Computed values

Within HSE06 hybrid DFT, Ta3NbMn2 (P4/mmm) (remark: doubtful: it includes the strain energy of another functional's geometry) is found to have a formation energy per atom of 0.29 eV atom⁻¹.
Neutral aluminum on the copper site (AlCu) in Ti3CuAl2 intermetallic (P2/m, No. 10) (24-atom cell, from the pure elements) was studied in DFT (PBEsol), where its defect formation enthalpy ΔHf equals -0.68 eV.